Computed values

Calculations on interstitial Ar in TiAlN2 (I41/amd) (most stable site, Ar takes a site of N and pushes that atom out, Ar next to 3 Al and 5 N and 3 Ti, host N displaced off the lattice sites) with r²SCAN yield a lowest of the three local vibrational mode energies of Ar (host atoms fixed) of 33 meV, an intermediate ħω of the three localized Ar modes in a rigid host lattice of 40 meV and an energy of the highest of the three local vibrational modes of Ar in a frozen host lattice of 43 meV.

Calculations on argon in an interstitial position in TaC (#225) (most stable site, Ar takes a site of C and pushes that atom out, Ar next to 6 C and 6 Ta, host C displaced off the lattice sites) with r²SCAN yield a lowest of the three local vibrational mode energies of Ar (host atoms fixed) of 28 meV, an intermediate ħω of the three localized Ar modes in a rigid host lattice of 30 meV and an energy of the highest of the three local vibrational modes of Ar in a frozen host lattice of 42 meV.